First-principles data

Calculations on Au3Ni intermetallic (Pm-3m) (on the lattice of Pt3Ni) with rSCAN yield an average Fermi velocity of 6.361 10⁵ m/s and a largest local magnetic moment (spin contribution) of 0.071 μB.

Calculations on BaSrHf2O6 (P4/mmm) (+1.5% biaxial strain in the (001) plane) with r²SCAN yield a calculated bandgap of 4.1 eV.